DFT results

formula & space group & system & method & remark & result \\
\hline
Zr3Pd4In2 & P-3m1 & at 6 GPa & HSE06 & - & density of states within about 0.2 eV of the Fermi level 0.361 states/eV per atom \\
cubic InIrMn$_2$ & F-43m & lattice parameters set to Mn$_2$CoIn values & LDA (VWN) & - & density of states within about 0.2 eV of the Fermi level 0.581 states/eV per atom; mean Fermi velocity 1.772 10⁵ m/s; spin polarisation near the Fermi level 60.46 %; largest spin moment on one atom 2.934 μB \\
Co2FeNi3 & P4/mmm & - & PBEsol+SOC & - & density of states within about 0.2 eV of the Fermi level 1.018 states/eV per atom; largest spin moment on one atom 2.484 μB; largest orbital moment on one atom, in size 0.079 μB \\
tetragonal GaIn$_4$Sc$_5$ & P4/mmm & - & r²SCAN & - & density of states within about 0.2 eV of the Fermi level 0.835 states/eV per atom \\
NpSbTe & P4/nmm & - & r²SCAN & - & density of states within about 0.2 eV of the Fermi level 0.293 states/eV per atom; spin polarisation near the Fermi level 56.87 %; largest spin moment on one atom 3.813 μB \\
orthorhombic AuSbTe$_2$ & Amm2 & - & LDA & - & density of states within about 0.2 eV of the Fermi level 0.396 states/eV per atom; mean Fermi velocity 8.887 10⁵ m/s \\
TiTaRe3 & Fmm2 & -1.2% biaxial strain in the (001) plane & mBEEF & - & density of states within about 0.2 eV of the Fermi level 0.605 states/eV per atom \\
Sr2ZrIrO6 & C2/m & - & LDA & - & density of states within about 0.2 eV of the Fermi level 0.542 states/eV per atom; largest spin moment on one atom 0.000 μB \\
tetragonal Ir$_3$Pt$_4$W & I4/mmm & - & PBEsol & - & density of states within about 0.2 eV of the Fermi level 1.036 states/eV per atom \\
tetragonal Al$_4$Ta$_3$ & I4/mmm & lattice parameters set to Mo$_3$Al$_4$ values & r²SCAN & - & density of states within about 0.2 eV of the Fermi level 0.619 states/eV per atom \\
hexagonal Al$_3$Pd$_2$Gd & P6/mmm & - & r²SCAN & - & density of states within about 0.2 eV of the Fermi level 0.419 states/eV per atom; spin polarisation near the Fermi level -9.06 %; largest spin moment on one atom 6.844 μB \\
tetragonal In$_3$NiMn$_2$ & P4/mmm & - & PBEsol+SOC & - & density of states within about 0.2 eV of the Fermi level 0.654 states/eV per atom; largest spin moment on one atom 3.028 μB; largest orbital moment on one atom, in size 0.021 μB \\
monoclinic Ge$_3$Si$_4$C$_3$ & Cm & pressurized to 12 GPa & MN15-L & doubtful: the k-mesh, or the interpolation on it, may be too coarse & density of states within about 0.2 eV of the Fermi level 0.119 states/eV per atom \\
tetragonal CoIrLu$_2$ & P4/mmm & - & LDA & doubtful: the smearing may have much effect on the result & density of states within about 0.2 eV of the Fermi level 0.540 states/eV per atom; mean Fermi velocity 3.890 10⁵ m/s; largest spin moment on one atom 0.000 μB \\
cubic Ni$_3$ZnS$_4$ & P-43m & - & PBEsol & - & density of states within about 0.2 eV of the Fermi level 0.858 states/eV per atom \\
tetragonal NbTaS & P4mm & - & HSE06+D3(BJ) & - & density of states within about 0.2 eV of the Fermi level 0.394 states/eV per atom \\
monoclinic ZrTaCr$_2$C$_4$ & P2/m & - & PBEsol & not the ground state & density of states within about 0.2 eV of the Fermi level 0.682 states/eV per atom; spin polarisation near the Fermi level 47.06 %; shear modulus (Hill average) 164.4 GPa; Young's modulus (Hill average) 407.9 GPa; largest spin moment on one atom 1.537 μB; Poisson's ratio (Hill average) 0.240 \\
NiAl4 & I4/m & +2.4% biaxial strain in the (001) plane, other dimensions held & OFR2 & - & density of states within about 0.2 eV of the Fermi level 0.435 states/eV per atom \\
tetragonal In$_3$PBi$_2$ & P4/mmm & - & HISS & - & density of states within about 0.2 eV of the Fermi level 0.397 states/eV per atom \\
6R-TaSe$_2$ & R3m & - & LDA & - & density of states within about 0.2 eV of the Fermi level 0.583 states/eV per atom \\
tetragonal MnNi$_3$Lu$_2$Ge$_4$ & P-4m2 & - & LDA & - & density of states within about 0.2 eV of the Fermi level 0.533 states/eV per atom; spin polarisation near the Fermi level -4.20 %; largest spin moment on one atom 1.671 μB \\
Ru2FeNiAl4 & P4mm & - & AM05 & - & density of states within about 0.2 eV of the Fermi level 0.718 states/eV per atom; spin polarisation near the Fermi level -29.46 %; largest spin moment on one atom 1.016 μB \\
cubic VKCs$_2$Cl$_6$ & Fm-3m & - & LDA & doubtful: the average over energy may be far from the value at the Fermi level itself, and can even change the other way & density of states within about 0.2 eV of the Fermi level 0.777 states/eV per atom \\
RuPd3Ni2Si3 & Amm2 & - & LAK & - & density of states within about 0.2 eV of the Fermi level 0.453 states/eV per atom \\
hexagonal Sn$_8$Ni & P-62m & - & SG4 & - & density of states within about 0.2 eV of the Fermi level 0.436 states/eV per atom \\
orthorhombic Pt$_2$Mo & Immm & - & optB88-vdW & - & density of states within about 0.2 eV of the Fermi level 0.622 states/eV per atom; mean Fermi velocity 5.294 10⁵ m/s \\
Zr3Pt3Al2Ga & Amm2 & - & r²SCAN & doubtful: it relaxed to a cell whose proportions differ from the given one's by over 8% & density of states within about 0.2 eV of the Fermi level 0.545 states/eV per atom \\
rhombohedral AlIn$_2$MnO$_6$ & R3 & - & r²SCAN-L & - & density of states within about 0.2 eV of the Fermi level 0.399 states/eV per atom; spin polarisation near the Fermi level 100 %; largest spin moment on one atom 3.689 μB \\
rhombohedral Hg$_4$SiGe$_3$ & R3m & - & r²SCAN-L & - & density of states within about 0.2 eV of the Fermi level 0.442 states/eV per atom \\
tetragonal Ir$_8$W & I4/mmm & - & LDA & - & density of states within about 0.2 eV of the Fermi level 0.761 states/eV per atom \\
trigonal Ni$_2$IrV$_2$Si$_4$ & P3m1 & - & vdW-DF-C09 & - & density of states within about 0.2 eV of the Fermi level 0.534 states/eV per atom; spin polarisation near the Fermi level 39.87 %; largest spin moment on one atom 0.664 μB \\
monoclinic HgNbI$_4$ & C2/m & - & r²SCAN+D3(BJ) & - & density of states within about 0.2 eV of the Fermi level 0.437 states/eV per atom \\